Within r2SCAN and PBEsol+U, wurtz-stannite MnCu₂SiS₄ (remark: signs depend on the cell's orientation) is found to have a piezoelectric coefficient e15 of -0.05 C/m2, a piezoelectric coefficient e24 of -0.09 C/m2, a piezoelectric coefficient e31 of -0.18 C/m2, a piezoelectric coefficient e32 of -0.14 C/m2 and a piezoelectric coefficient e33 of 0.31 C/m2.
Within r2SCAN+rVV10 and r2SCAN, monoclinic In₂ZnTe₂Se₂ (C2) (remark: signs depend on the cell's orientation) is found to have a piezoelectric coefficient e34 of -0.09 C/m2 and a piezoelectric coefficient e36 of 0.07 C/m2.
monoclinic In₂S₃ (indium sulfide) (Cc) was studied in r2SCAN+rVV10 and r2SCAN (remark: signs depend on the cell's orientation), where its piezoelectric coefficient e31 equals -0.04 C/m2, its piezoelectric coefficient e32 equals -0.10 C/m2, its piezoelectric coefficient e33 equals 0.28 C/m2 and its piezoelectric coefficient e35 equals 0.04 C/m2.
rhombohedral NbCu₃TeSe₃ (R3m) was studied in r²SCAN (remark: signs depend on the cell's orientation), where its piezoelectric coefficient e15 equals -0.06 C/m2, its piezoelectric coefficient e22 equals -0.11 C/m2, its piezoelectric coefficient e31 equals -0.11 C/m2 and its piezoelectric coefficient e33 equals 0.06 C/m2.
Zr2NiRuSb2 (I-42d) was studied in r²SCAN (remark: signs depend on the cell's orientation), where its piezoelectric coefficient e14 equals 0.34 C/m2 and its piezoelectric coefficient e36 equals 0.40 C/m2.
monoclinic Cd₃Te₂Se (Cc) was studied in r2SCAN+rVV10 and r2SCAN (remark: signs depend on the cell's orientation), where its piezoelectric coefficient e11 equals 0.10 C/m2, its piezoelectric coefficient e12 equals -0.10 C/m2, its piezoelectric coefficient e13 equals -0.01 C/m2, its piezoelectric coefficient e15 equals 0.07 C/m2, its piezoelectric coefficient e24 equals 0.08 C/m2 and its piezoelectric coefficient e26 equals -0.10 C/m2.
Within r²SCAN, Na3LiP2O7 (C2221) (remark: signs depend on the cell's orientation) is found to have a piezoelectric coefficient e14 of -0.06 C/m2, a piezoelectric coefficient e25 of -0.30 C/m2 and a piezoelectric coefficient e36 of 0.40 C/m2.
Within r²SCAN, monetite (dicalcium phosphate) (P1) (remark: signs depend on the cell's orientation) is found to have a piezoelectric coefficient e31 of 0.03 C/m2, a piezoelectric coefficient e32 of 0.12 C/m2, a piezoelectric coefficient e33 of 0.35 C/m2, a piezoelectric coefficient e34 of -0.01 C/m2, a piezoelectric coefficient e35 of -0.02 C/m2 and a piezoelectric coefficient e36 of -0.05 C/m2.
monoclinic V₃CuO₈ (Cm) was studied in PBEsol+U (remark: signs depend on the cell's orientation), where its piezoelectric coefficient e11 equals -1.26 C/m2, its piezoelectric coefficient e12 equals -0.03 C/m2, its piezoelectric coefficient e13 equals -0.24 C/m2, its piezoelectric coefficient e15 equals 0.02 C/m2, its piezoelectric coefficient e24 equals 0.29 C/m2 and its piezoelectric coefficient e26 equals -0.55 C/m2.
Within r2SCAN+rVV10 and r2SCAN, monoclinic NH₄BAsO₄F (Cc) (remark: signs depend on the cell's orientation) is found to have a piezoelectric coefficient e11 of 0.03 C/m2, a piezoelectric coefficient e12 of 0.07 C/m2, a piezoelectric coefficient e13 of 0.05 C/m2, a piezoelectric coefficient e15 of -0.01 C/m2, a piezoelectric coefficient e24 of 0.01 C/m2 and a piezoelectric coefficient e26 of 0.15 C/m2.
monoclinic ScMnF₇ (P2₁) was studied in r2SCAN+U and HSE06 (remark: signs depend on the cell's orientation), where its piezoelectric coefficient e14 equals -0.01 C/m2, its piezoelectric coefficient e16 equals 0.13 C/m2, its piezoelectric coefficient e21 equals -0.02 C/m2, its piezoelectric coefficient e22 equals -0.01 C/m2, its piezoelectric coefficient e23 equals -0.07 C/m2 and its piezoelectric coefficient e25 equals 0.01 C/m2.
Ag4SeS (P4mm) was studied in r²SCAN (remark: signs depend on the cell's orientation), where its piezoelectric coefficient e15 equals -0.12 C/m2, its piezoelectric coefficient e31 equals 0.03 C/m2 and its piezoelectric coefficient e33 equals 0.05 C/m2.